Computed values

compound; symmetry; system; functional; remark; result; experiment
GeSnO4; P-4m2, tetragonal; -; AM05; -; volume 10.8 Å³ per atom; -
Sn2Ge3Si3; Cm; -; PBEsol+SOC; -; computed band gap 0.00 eV; -
Zr2SrBaO6; P4/mmm, tetragonal; -1.6% (110) biaxial strain; DFT (PBE); -; mean electron mass 0.49 electron masses; -
W2TeO9; Cmmm, orthorhombic; -2.4% uniaxial deformation along [001]; HSE06@PBE; -; computed band gap 2.34 eV; -
rock-salt AgCl; Fm-3m; -; GW (G0W0 from PBE); -; computed band gap 2.23 eV; band gap 3.2 eV (rock-salt, 300 K, indirect)
NiPdSi; F-43m, cubic; -; DFT-LDA; doubtful; density of states at the Fermi level 0.556 states/eV per atom; -
Al2SeS; R3m, rhombohedral; -; PBE+D3(BJ); -; energy of formation -0.78 eV per atom; -
Ni3TiSi3Ge; Pm, monoclinic; using the TiPt3Si3Ge cell parameters; DFT (PBE); -; "mean distance to the nearest neighbour 2.431 Å; mean distance from the Ni site to its first shell of neighbours 2.625 Å"; -